Calculated properties

Task: estimate the MACE-MPA-0 (machine-learned potential) result for the (112̄0) facet of Co2 Ni7 [P3̄1m] (6.4 Å thin film).
Answer: E_surf 2.58 J/m^2

Q: What does SevenNet-0+D3(BJ) (machine-learned potential) give for Ba1 O4 Sr1 Tl4 [P2/m]?
A: The compression modulus is 34 GPa.

Task: estimate the HSE06+D3(BJ) result for a neutral Te vacancy (V_Te) (site 1 of 3) in Hf2 Se3 Ta1 Te3 [P3m1] (36-site supercell, all Δμ = 0 relative to the elemental phases) (remark: doubtful: it includes the strain energy of another functional's geometry).
Answer: formation energy E_f 3.66 eV

Task: estimate the GGA-PBEsol result for Nb1 Ru2 V1 [P4/mmm] (remark: without LO-TO splitting).
Answer: top zone-centre optical mode 266 cm-1

Task: estimate the PET-OMat-S (machine-learned potential) result for Cr replacing Sn (Cr_Sn) in stannite-type Cu₂CdSnSe₄ (1 out of 4).
Answer: substitution energy 0.56 eV

Task: estimate the HSE result for Nb4 Ta5 [Fmmm].
Answer: volume 18.0 Å^3/atom

Q: What does HSEsol give for SrRhGa3 [I4mm]?
A: The calculated band gap is 0.00 eV.

Q: What does SevenNet-l3i5 (machine-learned potential) give for a neutral Zr vacancy (V_Zr) in Bi1 Zr1 [P2₁3] (32-atom supercell, Zr-rich conditions)?
A: The formation energy E_f is 0.94 eV.

Task: estimate the r²SCAN result for a (100) film of CsVS3 (about 10 Å thick (on the ordered crystal's own axes), with Se for the outermost S).
Answer: electron affinity χ 4.03 eV

Q: What does GGA-PBEsol give for a neutral Sn vacancy (V_Sn) (site 2 of 3) in In1 Ni2 Sn1 [Pmm2] (24-site supercell, all Δμ = 0 relative to the elemental phases)?
A: The formation energy E_f is 2.83 eV.

Q: What does HSE give for the (110) facet of Au2 Ni1 [I4/mmm] (6.0 Å thin film)?
A: The vacuum work function is 5.20 eV.

Q: What does r²SCAN give for Zn replacing In (Zn_In) (next to 3 As and 1 P) in CuPt-ordered In₂PAs (1 out of 14)?
A: The lattice constant a is 4.209 Å, the lattice constant c is 20.79 Å, the mean dopant–neighbour distance over the 4 closest atoms is 2.439 Å and the change in average atomic volume is -1.842 %.